r2SCAN+rVV10 run on BCl3 adsorbed on bare NiSi(010), in the setting Pnma, whose b is the shortest axis, coverage 0.89 per nm², intact (remark: the thin slab distorts; the surface is metastable, as it has a lower form; at best metastable, as a reacted form is lower in r2SCAN+rVV10) finished: Bader net charge on the adsorbed molecule or its fragments = -1.18 e, change in surface work function due to the adsorbate = 0.26 eV
RPBE run on substitutional Mn on Cu sites at the θ-CuAl₂ (112)[11̄0] symmetric tilt boundary, solute coverage of 1.21 nm⁻² (remark: not checked against measurements; may include another fault beside the boundary; a lower structure may exist) finished: segregation energy at the most favorable site relative to the corresponding bulk CuAl₂ site, negative if segregating = -0.46 eV
RPBE + harmonic transition-state theory on rescaled r2SCAN geometries and vibrations run on hexagonal Hf [P6₃/mmc], diffusion of interstitial nitrogen, fastest diffusion direction, nearly isotropic, p(NH₃) = p(H₂) = 1 bar, assuming a dilute solution and no compound formation (remark: the same calculation in r2SCAN missed its lab check on diffusivities; beyond the dilute limit, so only a formal value) finished: log₁₀[Φ/(atoms m⁻¹ s⁻¹)] at 100 °C = 29.6, log₁₀[Φ/(atoms m⁻¹ s⁻¹)] at 400 °C = 27.1, log₁₀[Φ/(atoms m⁻¹ s⁻¹)] at 800 °C = 26.1
r2SCAN+rVV10 run on lone lithium atom on a free-standing one-layer 1T-HfSe₂ membrane with two Se vacancies, one in each face and as near each other as possible, transition-state structure for through-plane migration across the sheet (remark: the spin state depends on the k-mesh) finished: Hirshfeld-partitioned spin magnetization on Li = 0.03 μ_B, net spin moment = 1 μ_B
HSE06-D3(BJ)//r2SCAN+rVV10 run on H/Ge(100)-(2×1) with H-Ge-Ge-H dimers, etch step (*Ge)2(*GeH)GeH + HBr(g) → (*Ge)2(*GeH)GeBr + H2(g) (HBr replacing H), lateral cell size: 1.28 nm² (remark: its k-points omit Γ, so the gap may be too wide) finished: calculated gap between the highest occupied and lowest unoccupied levels of the thin slab before reaction, including surface states = 1.74 eV, energy of the highest occupied state of the initial slab, referenced to vacuum = -5.11 eV, vacuum-referenced lowest unoccupied eigenvalue of the slab prior to the step = -3.36 eV, calculated thin-slab band gap including surface states at the transition state = 1.68 eV, calculated E_LUMO − E_HOMO of the reacted thin slab (surface states counted, any gas product removed) = 1.75 eV, E_HOMO − E_vac of the slab (after the step, any gaseous product desorbed) = -5.41 eV
r2SCAN+rVV10 run on short-circuited thin-film capacitor of (001)-oriented P4mm BaTiO₃ contacted by the SrO planes of two SrRuO₃(001) electrodes, 17 cation planes thick, ending in TiO2, at -1% biaxial strain, cubic perovskite SrRuO3 strained to fit the film, abrupt single-domain model, at the interface that the polarization points away from (remark: not checked against measurements) finished: distance along the interface normal from the film's last cations to the 1st electrode layer = 1.98 Å, intralayer buckling of the electrode's 1st layer = 0.09 Å, area-normalized Bader charge of the adjacent half-electrode = 1.72 e/nm², Bader atomic charge averaged over the film's outermost O atoms = -1.31 e, signed distance from the film's outermost cation plane to its outermost oxygen atom (outward positive) = 0.12 Å
PBEsol on r2SCAN+rVV10 geometries run on free-standing (111) slab of nonpolar orthorhombic (Pbcn) HfO₂ with 5 cation layers, hkl for a 4.9 × 5.7 × 5.2 Å cell, ε_biax = -3%, bare (remark: not checked against measurements) finished: energy of the bulk counterpart under the same strain above the strain-free bulk P21/c phase = 195.3 meV per cation
transition-state theory on HSE06-D3(BJ)//r2SCAN+rVV10 run on amorphous Si3N4 with 4.3 NH2 and 4.3 NH per nm², reaction [C2H4S2]H* + MoCl5 → [C2H4S2]MoCl4* + HCl at a full inhibitor layer of 1,2-ethanedithiol (bound by ethanedithiol + NH2* → C2H5S2* + NH3; 3.4 per nm²), less one molecule per cell,, 1.16 nm² cell, gas at 10 Pa (remark: not checked against measurements; its edge-sharing tetrahedra may be unusually reactive; one patch of a glass that a learned potential made; the reference layer relaxed to a lower form; the slab has a lower form; with estimated vibrations) finished: common logarithm of the net per-site reaction rate in s⁻¹ at 250 °C, competition from other reactions ignored = 4.0, common logarithm of the net per-site reaction rate in s⁻¹ at 400 °C, competition from other reactions ignored = 3.5, common logarithm of the net per-site reaction rate in s⁻¹ at 550 °C, competition from other reactions ignored = 2.9
LAK on r2SCAN geometries run on amorphous In-Ga mixed oxide with a molar In-to-Ga ratio of 1:1, In atom (neighbours O at 2.05, 2.07, 2.08, 2.21 and 2.23 Å; nearest metal In at 2.94 Å; 4.87 Å from the defect) at an O vacancy holding two H (charge +1; as H2; the missing O was bonded to 1 In and 2 Ga; nearest metals Ga at 1.8 Å, In at 2.1 Å, Ga at 3.0 Å, Ga at 3.0 Å and Ga at 3.2 Å) (remark: a learned potential made the glass; it may ionize in a larger cell; this form is never the stable one in HSE06) finished: site-projected s spin magnetisation (PAW sphere) = 0.005 electrons, p component of the local spin magnetization in the PAW sphere = 0.002 electrons, l = 2 spin population in the atom's PAW augmentation sphere = 0.000 electrons
HSE06-D3(BJ)//r2SCAN+rVV10 run on amorphous Al₂O₃ with 7.2 OH/nm², reaction O-H* + HfCl4 → O-HfCl3* + HCl at a full inhibitor layer of acetylacetone (enol) (bound by Hacac + OH* → C5H7O2* + H2O; 3.6 per nm²), 1.11 nm² periodic slab model (remark: not checked against measurements; one patch of a glass that a learned potential made; the slab has a lower form) finished: TS energy relative to separated reactants = 0.71 eV, transition-state energy relative to the adsorbed state = 2.40 eV, TS energy on the inhibited surface relative to that on the uninhibited surface, each at its best site = 2.59 eV, E(adsorbed products) − E(separated reactants) = 0.48 eV, reaction energy including product desorption, relative to the separated reactants = 0.30 eV
RPBE run on Cu5 cluster on Co(0001), unreacted adsorbed state (remark: the same calculation in r2SCAN+rVV10 missed its lab check) finished: energy of the heaped or upright form less the flat-lying form = 0.49 eV
r2SCAN+rVV10 on rescaled rev-vdW-DF2 geometries run on Ag substituting for one Pt atom at a depth of 4.0 Å in Si-terminated PtSi(011), axis convention b < a < c (remark: the same calculation in rev-vdW-DF2 missed its lab check on pure metals) finished: substitution energy E_sub (Ag on the Pt site, elemental solid reference states) = 2.34 eV
r2SCAN+rVV10 on rescaled rev-vdW-DF2 geometries run on Co/Si-terminated CoSi(100) with one Co atom 0.9 Å below the surface replaced by Sn, tin relaxes away from the ideal site (remark: the same calculation in rev-vdW-DF2 missed its lab check on pure metals; the slab may have a lower magnetic state; the clean slab may be magnetic) finished: substitution energy (Sn taken from solid α-Sn, Co returned to ferromagnetic solid Co) = 0.30 eV
PBEsol run on polar orthorhombic (Pca21) ZrO2 with Y on 18.8% of the cation sites and compensating vacancies on 4.69% of the O sites, stress-free, one quasi-random Zr26Y6O61 cell (remark: the polar phase is strongly distorted; a more distorted form of the stress-free polar phase is lower) finished: cell length a = 5.225 Å, unit-cell dimension along the b axis = 5.115 Å, c = 5.150 Å
rev-vdW-DF2//r2SCAN+rVV10 run on clean Pd(110) surface after uptake of 7.0 Cl atoms/nm², removal of one surface atom as Pd(g), in-plane supercell area: 0.86 nm2 (remark: not checked against measurements; an upper bound; its electronic state is in doubt; r2SCAN+rVV10's magnetism here may be an artefact) finished: energy required for removal at the least strongly held site found, any ligands being taken from the surface = 4.22 eV
r2SCAN run on amorphous In-Ga mixed oxide with a molar In-to-Ga ratio of 1:5, O atom (bonded to 3 Ga; 2.66 Å from the defect) at interstitial H (charge -1; as H on metal; nearest metals Ga at 1.5 Å, Ga at 2.5 Å, In at 2.5 Å, Ga at 3.0 Å and Ga at 3.2 Å) (remark: such values missed their lab check; a learned potential made the glass; usually not the lowest form at this charge; includes a lasting rearrangement of the glass) finished: C_Q(¹⁷O) = 4.40 MHz, asymmetry parameter η of the electric field gradient tensor = 0.89
HSE06 on r2SCAN geometries run on cubic Si [Fd3̄m], silicon vacancy at the full screw dislocation, Burgers vector 1/2⟨110⟩, line along ⟨110⟩, core structure: glide set, reconstructed with a double period, one defect per 15.4 Å of line (remark: the same calculation in r2SCAN missed its lab check; the clean core has a lower form) finished: segregation energy to the dislocation with EF at VBM + 0.22 eV, sign chosen so that positive means attraction = 2.60 eV, segregation energy to the dislocation with EF at VBM + 0.95 eV, sign chosen so that positive means attraction = 2.43 eV
transition-state theory on ωB97M-V//r2SCAN+rVV10 run on hydroxylated m-ZrO₂(1̄11) (4.5 bridging OH nm⁻²), reaction O-H* + O-Hf(C5H5)(NMe2)2* → (O)2Hf(C5H5)(NMe2)* + HNMe2 (later ligand exchange; following O-H* + HfCp(NMe2)3 → O-Hf(C5H5)(NMe2)2* + HNMe2; the grafted Hf is bonded to two O of the surface), 1.33 nm² simulation cell (remark: r2SCAN+rVV10 missed its lab check on barriers) finished: log10 of the rate constant in s⁻¹ at 100 °C = 6.9, log10 of the rate constant in s⁻¹ at 200 °C = 8.0, log10 of the rate constant in s⁻¹ at 300 °C = 8.8, log10 of the rate constant in s⁻¹ at 400 °C = 9.3
HSE06 on r2SCAN geometries run on amorphous In-Ga-Zn-O (In:Ga:Zn = 3:1:2), Zn atom (bonded to 4 O; 3.83 Å from the defect) at an O vacancy holding one H (charge +1; as H on metal; the missing O was bonded to 3 In and 1 Zn; nearest metals Zn at 1.8 Å, In at 2.1 Å, In at 2.5 Å, In at 2.6 Å and Zn at 3.6 Å) (remark: such values missed their lab check; a learned potential made the glass) finished: ⁶⁷Zn quadrupolar coupling constant C_Q = 13.8 MHz
HSE06 run on O-site vacancy in an amorphous InGaZnO₄ model cooled at 270 K/ps, site-averaged, Fermi level at the conduction band minimum (n-type limit), ½O₂ reference (remark: a learned potential made the glass; not checked against measurements; some of its traps are shallow in r2SCAN, and may ionise in a larger cell) finished: E_form, charge state 0 = 3.47 eV
transition-state theory on r2SCAN+rVV10 run on methylated a-SiO₂ representing SiOCH, with surface densities of 2.8 nm⁻² for Si-CH₃ and 1.4 nm⁻² for OH, reaction MoOF4 → MoOF3* + F* (opening one of the surface's Si-O bonds), 1.45 nm² supercell, gas pressure 10 Pa (remark: this method missed its lab check on sticking probabilities; a higher saddle may lie on the way; one patch of a glass that a learned potential made; the product can fall back, so it assumes a further step that takes 1 s; the slab may have a lower form; with estimated vibrations) finished: common logarithm of the net per-site reaction rate in s⁻¹ at 150 °C, competition from other reactions ignored = -12.1, common logarithm of the net per-site reaction rate in s⁻¹ at 250 °C, competition from other reactions ignored = -12.5, common logarithm of the net per-site reaction rate in s⁻¹ at 350 °C, competition from other reactions ignored = -12.7, common logarithm of the net per-site reaction rate in s⁻¹ at 450 °C, competition from other reactions ignored = -12.8
r2SCAN-D4/SMD//B3LYP-D4 run on aqueous Si-N scission with HF₂⁻ as the etching species (Si(NH₂)₃-NHBH₂ cluster for SiBN), 3 extra explicit H2O, [etchant] = 1 M, associative pathway (remark: this method missed its lab check) finished: free energy of the pre-reaction complex with respect to the isolated reactants at 25 °C = 14.1 kJ/mol, first transition-state free energy referenced to the reactants at infinite separation (silicon–fluorine bond formation, 25 °C) = 23.1 kJ/mol, relative Gibbs energy of intermediate 1 (adduct, 25 °C, separated reactants = 0) = -27.5 kJ/mol, Gibbs free energy change from the isolated reactants to the second transition state (hydrogen transfer) at 25 °C = 64.9 kJ/mol, Gibbs energy ΔG of the 2nd intermediate (addition complex) relative to the infinitely separated reactants at 25 °C = 41.8 kJ/mol, G_rel of the 3rd TS (Si–N bond scission with H transfer, T = 25 °C, zero at isolated reactants) = 48.1 kJ/mol
r2SCAN run on vacancy-compensated Er-doped Pca2₁ Hf₀.₅Zr₀.₅O₂, Er on 6.25% of cation sites and vacancies on 1.56% of O sites, Hf₁₅Zr₁₅Er₂O₆₃ SQS (one configuration), (111) film, in-plane strain +2% biaxial, single domain, long axis labelled 1, polarization axis labelled 3 with its sense taken from the fluorite parent (remark: not checked against measurements) finished: piezoelectric coefficient e33 = -1.30 C m⁻², piezoelectric coefficient e31 = -2.66 C m⁻², piezoelectric coefficient e32 = -1.97 C m⁻², piezoelectric coefficient e15 = -0.41 C m⁻², piezoelectric coefficient e24 = 0.69 C m⁻²
optB88-vdW//rev-vdW-DF2 run on NO adsorbed on Al/Sc-terminated Al₃Sc(111), periodic surface cell of 1.16 square nanometres (remark: not checked against measurements) finished: adsorption energy per adsorbate averaged over the adlayer, 0.9 per square nanometre, negative if bound = -3.31 eV, adsorption energy per adsorbate averaged over the adlayer, 3.4 per square nanometre, negative if bound = -3.35 eV
ωB97M-V//ωB97X-D3(BJ) run on gaseous MoCl4(OMe), name: tetrachloro(methoxo)molybdenum (remark: not checked against measurements) finished: vertical electron affinity = 3.28 eV, adiabatic electron affinity = 3.81 eV, anion vertical electron detachment energy (VEDE) = 4.13 eV
r2SCAN+rVV10 run on organosilicate glass (SiCOH) with CH2 as a quarter of its bridges (modelled as Si32C16O48H32), reaction Si-O + H2 → Si-H + H-O of one molecule with one Si-O bond, at one 1.63 Å bond picked for a low transition state, with the attacked Si bonded to 3 O and 1 C, and the leaving O to 2 Si at an angle of 138° to the bond, in the product (remark: the glass is a bond-switching model) finished: net atomic charge on the attacked Si (Bader) = 3.02 e, leaving O Bader charge = -1.45 e, QTAIM charge of the molecule's attacking H atom = -0.67 e, partial charge (Bader) on the transferred H = 0.61 e
rev-vdW-DF2 run on BH₂N(C(CH₃)(NCH₃))(CH₃) adsorbate on the Ir(111) slab (remark: a bond is so stretched that an adsorbate may be little more than its pieces; some starts fell apart, so it may be short-lived) finished: longest N-C bond length in the adsorbate = 1.52 Å, C–C bond length in the adsorbate = 1.52 Å
PBEsol on rescaled r2SCAN geometries run on hexagonal WC [P6̄m2], substrate-free layer, 2.98 nm thick, parallel to the (0001) plane, thickness 21 atomic layers, two W-terminated surfaces, T = 300 K, I ∥ [11̄00] (remark: not checked against measurements) finished: width-normalized ballistic conductance at ΔEF = -0.2 eV = 16.5 G₀/nm, width-normalized ballistic conductance at ΔEF = -0.1 eV = 15.2 G₀/nm, width-normalized ballistic conductance at ΔEF = +0.1 eV = 11.5 G₀/nm, width-normalized ballistic conductance at ΔEF = +0.2 eV = 10.3 G₀/nm
r2SCAN+rVV10 run on amorphous WO₃ with an OH density of 4.1 nm⁻², as a model of native W oxide, reaction O-H* + MoO2(acac)2 → O-MoO2(acac)* + Hacac (MoO2(acac)2 = bis(acetylacetonato)dioxomolybdenum), 1.46 nm² periodic slab model (remark: not checked against measurements; one patch of a glass that a learned potential made) finished: reaction energy including product desorption, relative to the separated reactants = -0.87 eV
HSE06 (partly with r2SCAN force constants) + T-matrix and Boltzmann transport run on 3C-SiC [F4̄3m], molybdenum at the silicon position (MoSi), defect conc. 1E20/cm³, zero charge, 2 unpaired e⁻ (remark: the same calculation in r2SCAN missed its lab check; leaves out scattering by the defect's spin or reorientation; from a small supercell, whose images affect the defect strongly) finished: average phonon-defect relaxation rate 1/τ at 2 THz, force-constant change only = 0.11 ns⁻¹, average phonon-defect relaxation rate 1/τ at 3 THz, force-constant change only = 0.62 ns⁻¹, average phonon-defect relaxation rate 1/τ at 4 THz, force-constant change only = 2.5 ns⁻¹, average phonon-defect relaxation rate 1/τ at 6 THz, force-constant change only = 59 ns⁻¹, average phonon-defect relaxation rate 1/τ at 8 THz, force-constant change only = 130 ns⁻¹, average phonon-defect relaxation rate 1/τ at 12 THz, force-constant change only = 46 ns⁻¹
r2SCAN+rVV10 run on one HF molecule on free-standing monolayer 1H-WSe2 with two Se vacancies, one in each face and as close as they can be (remark: r2SCAN+rVV10 missed its lab check on the few such cases measured; the molecule can also react with the sheet) finished: adsorption energy at the physisorption minimum (negative for binding) = -0.330 eV
r2SCAN run on hexagonal AlN [P6₃mc], interstitial Li atom at the (101̄0) inversion domain boundary (IDB* structure), in the q = +1 charge state (remark: not checked against measurements) finished: segregation energy for the most stable site in the planar fault, with negative values meaning binding = -0.467 eV